TbHS (P-6m2) / r2SCAN shifted to the HSE06 gap (remark: 4f levels left out) / computed absorption onset relative to the band gap: 0.60 eV / optical absorption edge at 10 μm⁻¹ (direct transitions only): 4.00 eV / direct-transition absorption coefficient α(589 nm): 0.00 per μm / ideal solar conversion efficiency of a 0.5 micron thick PV cell without phonon-assisted absorption: 3.2 %
Ru2BiBa3O9 (C2/c) / r2SCAN shifted to the HSE06 gap / computed absorption onset relative to the band gap: 0.05 eV / optical absorption edge at 10 μm⁻¹ (direct transitions only): 1.95 eV / direct-transition absorption coefficient α(589 nm): 5.9 per μm / ideal solar conversion efficiency of a 0.5 micron thick PV cell without phonon-assisted absorption: 24.4 %
Ca4N2Se (Cmcm) / r2SCAN shifted to the HSE06 gap / computed absorption onset relative to the band gap: 0.23 eV / optical absorption edge at 10 μm⁻¹ (direct transitions only): 2.55 eV / direct-transition absorption coefficient α(589 nm): 1.4 per μm / ideal solar conversion efficiency of a 0.5 micron thick PV cell without phonon-assisted absorption: 19.4 %
K2RbOF (P21/m) / r2SCAN shifted to the HSE06 gap / computed absorption onset relative to the band gap: 0.33 eV / optical absorption edge at 10 μm⁻¹ (direct transitions only): 3.71 eV / direct-transition absorption coefficient α(589 nm): 0.00 per μm / ideal solar conversion efficiency of a 0.5 micron thick PV cell without phonon-assisted absorption: 6.2 %
OsAg3Li2O6 (C2/m) / r2SCAN shifted to the HSE06 gap / computed absorption onset relative to the band gap: 0.10 eV / optical absorption edge at 10 μm⁻¹ (direct transitions only): 1.23 eV / direct-transition absorption coefficient α(589 nm): 35 per μm / ideal solar conversion efficiency of a 0.5 micron thick PV cell without phonon-assisted absorption: 29.7 %
AuTlS (Pmma) / r2SCAN+rVV10 shifted to the HSE06 gap / computed absorption onset relative to the band gap: 1.03 eV / optical absorption edge at 10 μm⁻¹ (direct transitions only): 2.02 eV / direct-transition absorption coefficient α(589 nm): 12 per μm / ideal solar conversion efficiency of a 0.5 micron thick PV cell without phonon-assisted absorption: 0.9 %
TaPbNaO5 (C2/c) / r2SCAN shifted to the HSE06 gap / computed absorption onset relative to the band gap: 0.32 eV / optical absorption edge at 10 μm⁻¹ (direct transitions only): 3.51 eV / direct-transition absorption coefficient α(589 nm): 0.00 per μm / ideal solar conversion efficiency of a 0.5 micron thick PV cell without phonon-assisted absorption: 5.4 %
BiAgLa2S5 (Pnma) / r2SCAN shifted to the HSE06 gap / computed absorption onset relative to the band gap: 0.35 eV / optical absorption edge at 10 μm⁻¹ (direct transitions only): 2.90 eV / direct-transition absorption coefficient α(589 nm): 0.21 per μm / ideal solar conversion efficiency of a 0.5 micron thick PV cell without phonon-assisted absorption: 15.1 %
CdZnO2 (Cmc21) / r2SCAN shifted to the HSE06 gap / computed absorption onset relative to the band gap: 0.09 eV / optical absorption edge at 10 μm⁻¹ (direct transitions only): 2.38 eV / direct-transition absorption coefficient α(589 nm): 8.7 per μm / ideal solar conversion efficiency of a 0.5 micron thick PV cell without phonon-assisted absorption: 30.4 %
BaSrPuO6 (P312) / r2SCAN shifted to the HSE06 gap + spin-orbit coupling / computed absorption onset relative to the band gap: 0.00 eV / optical absorption edge at 10 μm⁻¹ (direct transitions only): 2.83 eV / direct-transition absorption coefficient α(589 nm): 0.00 per μm / ideal solar conversion efficiency of a 0.5 micron thick PV cell without phonon-assisted absorption: 18.2 %
Ag2LaKSb2 (P-3m1) / r2SCAN+rVV10 shifted to the HSE06 gap / computed absorption onset relative to the band gap: 1.08 eV / optical absorption edge at 10 μm⁻¹ (direct transitions only): 1.61 eV / direct-transition absorption coefficient α(589 nm): 30 per μm / ideal solar conversion efficiency of a 0.5 micron thick PV cell without phonon-assisted absorption: 0.7 %
Cu2PtBr6 (R-3) / r2SCAN+rVV10 shifted to the HSE06 gap / computed absorption onset relative to the band gap: 0.26 eV / optical absorption edge at 10 μm⁻¹ (direct transitions only): 1.93 eV / direct-transition absorption coefficient α(589 nm): 36 per μm / ideal solar conversion efficiency of a 0.5 micron thick PV cell without phonon-assisted absorption: 21.2 %
Ca3Si2P4 (P21/c) / r2SCAN shifted to the HSE06 gap / computed absorption onset relative to the band gap: 0.65 eV / optical absorption edge at 10 μm⁻¹ (direct transitions only): 2.53 eV / direct-transition absorption coefficient α(589 nm): 0.27 per μm / ideal solar conversion efficiency of a 0.5 micron thick PV cell without phonon-assisted absorption: 13.2 %
AlFe4VSi2 (R-3m) / r2SCAN shifted to the HSE06 gap / computed absorption onset relative to the band gap: 0.30 eV / optical absorption edge at 10 μm⁻¹ (direct transitions only): 1.84 eV / direct-transition absorption coefficient α(589 nm): 29 per μm / ideal solar conversion efficiency of a 0.5 micron thick PV cell without phonon-assisted absorption: 22.5 %
WCeBa2O6 (P-1) / r2SCAN+U shifted to the HSE06 gap / computed absorption onset relative to the band gap: 1.49 eV / optical absorption edge at 10 μm⁻¹ (direct transitions only): 3.38 eV / direct-transition absorption coefficient α(589 nm): 0.34 per μm / ideal solar conversion efficiency of a 0.5 micron thick PV cell without phonon-assisted absorption: 6.0 %
Hg2BaK2Se4 (C2/m) / r2SCAN+rVV10 shifted to the HSE06 gap / computed absorption onset relative to the band gap: 0.13 eV / optical absorption edge at 10 μm⁻¹ (direct transitions only): 2.45 eV / direct-transition absorption coefficient α(589 nm): 7.3 per μm / ideal solar conversion efficiency of a 0.5 micron thick PV cell without phonon-assisted absorption: 27.0 %
BiTm2Tl3Te6 (C2/m) / r2SCAN+rVV10 shifted to the HSE06 gap (remark: 4f levels left out) / computed absorption onset relative to the band gap: 0.94 eV / optical absorption edge at 10 μm⁻¹ (direct transitions only): 2.21 eV / direct-transition absorption coefficient α(589 nm): 6.2 per μm / ideal solar conversion efficiency of a 0.5 micron thick PV cell without phonon-assisted absorption: 10.3 %
Tl3Ge2Br7 (I4/mmm) / r2SCAN+rVV10 shifted to the HSE06 gap / computed absorption onset relative to the band gap: 0.01 eV / optical absorption edge at 10 μm⁻¹ (direct transitions only): 1.97 eV / direct-transition absorption coefficient α(589 nm): 11 per μm / ideal solar conversion efficiency of a 0.5 micron thick PV cell without phonon-assisted absorption: 32.8 %
PuTlH2Cl8 (P-1) / r2SCAN+rVV10 shifted to the HSE06 gap / computed absorption onset relative to the band gap: 0.36 eV / optical absorption edge at 10 μm⁻¹ (direct transitions only): 2.71 eV / direct-transition absorption coefficient α(589 nm): 0.80 per μm / ideal solar conversion efficiency of a 0.5 micron thick PV cell without phonon-assisted absorption: 16.5 %
Na2PaSe3 (C2/m) / r2SCAN+rVV10 shifted to the HSE06 gap / computed absorption onset relative to the band gap: 0.00 eV / optical absorption edge at 10 μm⁻¹ (direct transitions only): 4.32 eV / direct-transition absorption coefficient α(589 nm): 0.00 per μm / ideal solar conversion efficiency of a 0.5 micron thick PV cell without phonon-assisted absorption: 11.3 %
Cr2MgAg2O8 (Amm2) / r2SCAN shifted to the HSE06 gap / computed absorption onset relative to the band gap: 0.08 eV / optical absorption edge at 10 μm⁻¹ (direct transitions only): 2.71 eV / direct-transition absorption coefficient α(589 nm): 0.00 per μm / ideal solar conversion efficiency of a 0.5 micron thick PV cell without phonon-assisted absorption: 11.7 %
YWB4 (Pbam) / r2SCAN shifted to the HSE06 gap / computed absorption onset relative to the band gap: 0.17 eV / optical absorption edge at 10 μm⁻¹ (direct transitions only): 0.96 eV / direct-transition absorption coefficient α(589 nm): 53 per μm / ideal solar conversion efficiency of a 0.5 micron thick PV cell without phonon-assisted absorption: 10.0 %
Sr2CaAl2P4 (C2/m) / r2SCAN shifted to the HSE06 gap / computed absorption onset relative to the band gap: 0.49 eV / optical absorption edge at 10 μm⁻¹ (direct transitions only): 2.61 eV / direct-transition absorption coefficient α(589 nm): 1.9 per μm / ideal solar conversion efficiency of a 0.5 micron thick PV cell without phonon-assisted absorption: 19.2 %
NiTeO4 (Imma) / r2SCAN+U+rVV10 shifted to the HSE06 gap / computed absorption onset relative to the band gap: 0.89 eV / optical absorption edge at 10 μm⁻¹ (direct transitions only): 4.20 eV / direct-transition absorption coefficient α(589 nm): 0.00 per μm / ideal solar conversion efficiency of a 0.5 micron thick PV cell without phonon-assisted absorption: 2.5 %